DFT results

isolated graphene monolayer, one impact of a neutral 5 eV F atom, incident along the normal, aimed at a point 0.1 Å from the highest C atom, on a line that passes 0.10 Å from C at the top and 1.36 Å from C at the top, slab at 0 K by r²SCAN molecular dynamics (remark: the total energy wasn't well conserved; one trajectory, not a mean) → energy of the most energetic C recoil in the target 2.89 eV